{"compound": "wurtzite GaN", "space_group": "P63mc", "system": "Ir on Ga's site, net spin 1 μB at charge +1 and 2 μB at charge 0", "method": "DD-r2SCAN", "remark": "such barriers missed their lab check, and real ones can be far lower", "Marcus capture barrier (electron capture at charge +1) [eV]": 0.37, "Marcus capture barrier (hole capture at charge 0) [eV]": 0.80}
{"compound": "Mo(C6H6)(CO)2* → Mo(CO)2* + C6H6* on Mo(110)", "method": "RPBE//rev-vdW-DF2", "remark": "this method puts whole depositions too far uphill", "reaction energy (each species adsorbed separately) [eV]": 0.14}
{"compound": "bare W(110)", "system": "reaction [S]* + Mo(NtBu)2(NMe2)2 → NMe2* + [S]Mo(NtBu)2(NMe2)* (Mo(NtBu)2(NMe2)2 = bis(tert-butylimido)bis(dimethylamido)molybdenum) at a full inhibitor layer of butanethiol (bound by BuSH → C4H9* + S* + ½ H2; 2.7 per nm²), 1.48 nm² cell", "method": "r2SCAN+rVV10", "remark": "an unconfirmed saddle", "reacting Mo-S distance at the transition state [Å]": 2.60, "reacting Mo-N distance at the transition state [Å]": 3.13, "reacting N-W distance at the transition state [Å]": 2.18, "reacting S-W distance at the transition state [Å]": 3.17}
{"compound": "Pca2_1 HfO2:Ce (6.25% of cation sites) with the dopants placed in successive adjacent cation planes perpendicular to the polar phase's c axis", "system": "relaxed lattice, Hf30Ce2O64 simulation cell", "method": "DFT-HSE06", "remark": "not checked against measurements", "mean optical permittivity": 4.49}
{"compound": "Si dangling bond with back-bonds to two Si and one O near the interface between SiO2 and Si0.75Ge0.25(001) pseudomorphic to Si", "system": "z = 0.8 Å into Si0.75Ge0.25, with z = 0 at interface 2", "method": "HISS", "remark": "one site in one model; the same calculation in HSE06 failed its lab check on Si and SiC", "effective correlation energy U (charge 0) [eV]": 1.03}
{"compound": "5-layer stack of WS2 in AbA BcB CaC AbA CaC stacking", "system": "stacking listed bottom to top, anions in uppercase", "method": "DFT (LDA)", "remark": "not checked against measurements", "lattice constant (fixed at the lone layer's) [Å]": 3.131, "electrostatic potential step (vacuum above minus below) [mV]": -157.0, "out-of-plane 2D polarization (positive upward) [pC/m]": -1.390}
{"compound": "one additional Al atom in a low-density amorphous SiO2 network", "system": "defect charge 0, energetically preferred site of each cell, arithmetic mean over cells", "method": "DFT-r2SCAN", "remark": "this method missed its lab check; the glass is a bond-switching model", "distance from Al to its nearest atom [Å]": 1.69}
{"compound": "SiBrI3 adsorbed on Si-terminated Mo3Si(110)", "method": "optB88-vdW//rev-vdW-DF2", "remark": "the same calculation in rev-vdW-DF2 missed its lab check on binding energies", "harmonic free energy of adsorption at 10 Pa (200 °C) [eV]": -1.11, "harmonic free energy of adsorption at 10 Pa (300 °C) [eV]": -0.83, "harmonic free energy of adsorption at 10 Pa (400 °C) [eV]": -0.56}
{"compound": "bare TiN(100)", "system": "ZrCl4 adsorbed on a full inhibitor layer of butanethiol (bound by BuSH → C4H9S* + ½ H2; 5.6 per nm²), 1.78 nm² cell", "method": "transition-state theory on optB88-vdW//r2SCAN+rVV10", "remark": "not checked against measurements; the reference layer relaxed to a lower form; with estimated vibrations", "log10 of the rate constant of molecular desorption in s⁻¹ (150 °C)": 12.4}
{"compound": "ZnO", "system": "substitutional Ta on the Zn site", "method": "DFT-HSE06", "remark": "this charge state isn't settled", "distance from the Ta atom to its nearest neighbour, O (charge +3) [Å]": 1.86, "displacement of the Ta atom from the lattice site (charge +3) [Å]": 0.04}
{"compound": "O-deficient orthorhombic Pca2_1 Hf0.5Zr0.5O2 with uncompensated vacancies on 3.12% of the O sites", "system": "biaxially strained (-2%) (111) film, one Hf16Zr16O62 special quasi-random supercell, monodomain state, direction 1 the long axis and direction 3 the polar axis, with P measured from fluorite", "method": "DFT-r2SCAN", "remark": "not checked against measurements", "piezoelectric constant e33 [C/m²]": -2.12, "piezoelectric constant e31 [C/m²]": -1.28, "piezoelectric constant e32 [C/m²]": -1.67, "piezoelectric constant e15 [C/m²]": -0.19, "piezoelectric constant e24 [C/m²]": 0.71}
{"compound": "the gas-phase reaction SiH3(NSi2H6) + H2O → SiH2(NSi2H6)(OH) + H2", "system": "NSi2H6: disilylamido", "method": "ωB97M-V//PBE0-D3(BJ)", "remark": "not checked against measurements; the barrier from the reactants' complex may be much higher", "activation enthalpy at 298 K (one step, from separated reactants) [kJ/mol]": 127.6, "Gibbs energy of activation at 298 K and 1 bar (one step, from separated reactants) [kJ/mol]": 173, "Gibbs energy of activation at 500 K and 1 bar (one step, from separated reactants) [kJ/mol]": 205, "Gibbs energy of activation at 700 K and 1 bar (one step, from separated reactants) [kJ/mol]": 236}
{"compound": "amorphous oxide of In and Ga in the atomic ratio 1:5", "system": "In atom (bonded to 6 O; 3.97 Å from the defect) at an O vacancy (charge 0; the missing O was bonded to 3 Ga; nearest metals Ga at 1.4 Å, Ga at 1.5 Å, Ga at 2.3 Å, Ga at 2.7 Å and Ga at 3.4 Å)", "method": "LAK on r2SCAN geometries", "remark": "such values missed their lab check, which had only other elements; a learned potential made the glass; includes a lasting rearrangement of the glass", "quadrupole coupling C_Q of ¹¹⁵In [MHz]": -155}
{"compound": "GeAsSe", "space_group": "Pnna", "system": "Si in an interstitial position", "method": "DFT-HSE06", "distance from the Si atom to its nearest neighbour, Se (charge +4) [Å]": 2.31, "distance from the Si atom to its nearest neighbour, As (charge +2) [Å]": 2.36, "distance from the Si atom to its nearest neighbour, As (charge +1) [Å]": 2.34}
{"compound": "amorphous Ta2O5 with 4.7 OH per nm²", "system": "reaction O-[C5H13O2Si]* + HfCl4 → O-HfCl3* + [C5H13O2Si]Cl at a full inhibitor layer of trimethoxy(propyl)silane (bound by Si(nPr)(OMe)3 + H* → SiC5H13O2* + CH4O; 1.6 per nm²), less one molecule per cell,, 1.27 nm² cell", "method": "r2SCAN+rVV10", "remark": "not checked against measurements; one patch of a glass that a learned potential made; the slab has a lower form", "transition-state energy (relative to the separated reactants) [eV]": 0.56, "activation barrier (from the adsorbed state) [eV]": 2.41, "reaction energy (from the separated reactants to the adsorbed products) [eV]": -1.00, "reaction energy (from the separated reactants to the separated products) [eV]": 0.05}
{"compound": "MoSi2", "space_group": "I4/mmm", "system": "W in an interstitial position", "method": "DFT-r2SCAN", "remark": "not checked against measurements; may not be converged with the cell's size; it pushes an atom of Mo off its site", "solution energy (against bulk W) [eV]": 7.97}
{"compound": "a-In–Ga–Zn–O with cation ratio In:Ga:Zn = 2:2:1", "system": "O atom (of a hydroxyl; neighbours Ga at 1.88 Å (which has 4 O), In at 2.13 Å (5 O); H at 0.972 Å; 0.97 Å from the defect) at interstitial H (charge -1; as a hydroxyl; nearest metals Ga at 2.3 Å, In at 2.7 Å, Ga at 2.9 Å, In at 2.9 Å and Ga at 2.9 Å)", "method": "DFT-r2SCAN", "remark": "not checked against measurements; a learned potential made the glass; metals trap two of the electrons, and in HSE06 such forms are almost never as stable as charge +1; without the cell's charged background, about 0.2 eV higher per unit of positive charge; with the core hole its sign may differ", "initial-state O 1s binding-energy shift (relative to its element's mean in the defect-free film) [eV]": 1.39, "initial-state O 1s binding-energy shift (relative to the same atom without the defect) [eV]": 1.69}
{"compound": "AlHF2* → AlF2* + H* on Al/Rh-terminated RhAl(110)", "method": "optB88-vdW//rev-vdW-DF2", "remark": "the same calculation in rev-vdW-DF2 missed its lab check", "activation barrier from the adsorbed reactant [eV]": 0.04, "energy of the transition state relative to the gas-phase reactant [eV]": -2.52}
{"compound": "5-layer stack of MoS2 in AbA CaC BcB CbC BcB stacking", "system": "stacking listed bottom to top, anions in uppercase", "method": "r2SCAN+rVV10", "remark": "not checked against measurements", "interlayer binding energy (per interface) [meV/Å²]": 22.24, "electrostatic potential step (vacuum above minus below) [mV]": 112.3, "out-of-plane 2D polarization (positive upward) [pC/m]": 0.994}
{"compound": "ZrI2 adsorbed on Si-terminated ZrSi2(021) (axes c < a < b)", "method": "r2SCAN+rVV10//rev-vdW-DF2", "remark": "the same calculation in rev-vdW-DF2 missed its lab check", "formation energy (against Zr(s), HI(g) and H2(g)) [eV]": -4.98}
{"compound": "amorphous SiO2 with 4.1 OH per 100 Å² of surface", "system": "reaction O-H* + Ru(acac)3 → O-Ru(acac)2* + Hacac (Ru(acac)3 = tris(acetylacetonato)ruthenium) at a full inhibitor layer of (dimethylamino)trimethylsilane (bound by SiMe3(NMe2) + H* → SiC3H9* + C2H7N; 2.8 per nm²), less one molecule per cell,, lateral cell area 1.45 nm², under 10 Pa of gas", "method": "transition-state theory on r2SCAN+rVV10", "remark": "not checked against measurements; crowded by its periodic images; from a constrained structure, not a true saddle; one patch of a glass that a learned potential made; the slab has a lower form; the top may be a constrained point on the way into the layer; with estimated vibrations", "log10 of the net rate per site in s⁻¹, ignoring competing reactions (150 °C)": -16.8, "log10 of the net rate per site in s⁻¹, ignoring competing reactions (250 °C)": -14.6, "log10 of the net rate per site in s⁻¹, ignoring competing reactions (350 °C)": -13.0}
{"compound": "B≡Si3 in place of •Si≡Si3 near the (001) Si/HfO2 interface", "system": "distance from interface 1 0.6 Å, within Si, upper (001) face adjoining HfO2", "method": "DFT-HSE06", "remark": "one site in one model; this method missed its lab check", "transition level above valence band of Si (0/-1) [eV]": 0.85}
{"compound": "amorphous In2O3 capped with amorphous HfO2", "system": "added F atom (bonded to 2 In at 2.09 to 2.15 Å with an angle of 109°; 1.5 Å into the amorphous In2O3 from the interface) at an O vacancy with added 2 F (charge 0; 0.8 Å into the amorphous In2O3 from the interface) in a stack", "method": "DFT-HSE06", "remark": "one small model of the interface", "intrinsic-atomic-orbital (IAO) charge of F (ground state) [e]": -0.52}
{"compound": "clean Rh(111)", "system": "Cl atom (bonded to 3 Rh of the surface) of reacted SiMeCl3 (split into CH3Cl2Si (on Rh) and Cl (on Rh)), adsorbed at an areal density of 1.01/nm²", "method": "RPBE ΔSCF on r2SCAN+rVV10 geometries", "remark": "its lab check passed, but had no case like this; other products may be lower", "core-level Cl 2p3/2 binding energy (from the Fermi level, calibrated to one measured line) [eV]": 198.72}
{"compound": "Si-N bond-breaking reaction in wet etching of silicon nitride by aqueous HF plus H3O⁺ (cluster model Si(NHSiH3)2F-NHSiH3)", "system": "associative mechanism, 3 additional explicit waters, preformed etchant complex at 1 mol/L", "method": "ωB97M-V/C-PCM//B3LYP-D4", "remark": "this method missed its lab check; in ωB97M-V/SMD it lies below a neighboring minimum, so is no barrier from that side", "Gibbs energy of the fourth transition state relative to the separated reactants (H transfer, 25 °C) [kJ/mol]": -42.5}
{"compound": "AlN", "system": "substitutional As on the Al site, N_defect = 1E+20 cm-3, zero defect charge", "method": "PBEsol (partly with r2SCAN force constants) + T-matrix and Boltzmann transport", "remark": "the same calculation in r2SCAN missed its lab check", "mean phonon-defect scattering rate (2 THz) [ns⁻¹]": 5.8, "mean phonon-defect scattering rate (3 THz) [ns⁻¹]": 260, "mean phonon-defect scattering rate (4 THz) [ns⁻¹]": 160, "mean phonon-defect scattering rate (6 THz) [ns⁻¹]": 120, "mean phonon-defect scattering rate (8 THz) [ns⁻¹]": 110, "mean phonon-defect scattering rate (12 THz) [ns⁻¹]": 110}
{"compound": "H2* + Cl* → HCl* + H* on an Al/Co-terminated CoAl(110) slab", "method": "RPBE//rev-vdW-DF2", "remark": "not checked against measurements", "reaction energy (each species adsorbed separately) [eV]": 0.42}
{"compound": "reaction Ta(N(CH3)2)(NH3)* → Ta(HN(CH3)2)(NH2)* on N-terminated ε-TaN(10-11)", "method": "optB88-vdW//rev-vdW-DF2", "remark": "this method puts whole depositions too far uphill", "reaction energy (each species adsorbed separately) [eV]": -0.21}
{"compound": "β-phase Si3N4(0001) covered by 6.0 OH and 6.0 NH per nm²", "system": "reaction O-H* + Mo(MeCp)(CO)2(NO) → O-Mo(CO)2(NO)* + MeCpH (Mo(MeCp)(CO)2(NO) = dicarbonyl(methylcyclopentadienyl)(nitrosyl)molybdenum), 1.50 nm² supercell", "method": "rev-vdW-DF2//r2SCAN+rVV10", "remark": "not checked against measurements; the slab has a lower form", "reaction energy (from the separated reactants to the separated products) [eV]": 1.00}
{"compound": "a-In–Ga–Zn–O with cation ratio In:Ga:Zn = 1:1:2", "system": "Zn atom (bonded to 5 O at 1.93 to 2.27 Å), undefected host, quenched structure no. 3", "method": "r2SCAN with semicore states", "remark": "such values missed their lab check; a learned potential made the glass", "quadrupole coupling C_Q of ⁶⁷Zn [MHz]": 15.3}
{"compound": "interstitial O in non-crystalline In-Zn oxide of metal ratio In:Zn = 2:1", "system": "at a site where it rests at charge 0 as a peroxide ion, with O bonded to In at 2.26 Å, In at 2.31 Å, In at 2.34 Å, and O bonded to In at 2.22 Å, In at 2.33 Å, Zn at 2.47 Å", "method": "DFT-HSE06", "remark": "a learned potential made the glass; not checked against measurements, and a related check on crystals missed; the RPA puts such levels lower in energy; one site in one model", "transition level below conduction band (0/-2) [eV]": 0.63}
{"compound": "SiO2-on-Si3N4 structure", "system": "Si atom (bonded to 1 H at 1.46 Å and 3 N at 1.72 to 1.75 Å; 6.8 Å into the amorphous Si3N4 from the interface) in a stack", "method": "r2SCAN ΔSCF on HSE06 geometries", "remark": "atoms' shifts narrowly missed their lab check; one small model of the interface; the frozen core made Si's shifts 12% too large in test molecules", "core-level Si 2p binding-energy shift (relative to the mean line inside the amorphous Si3N4) [eV]": -0.54}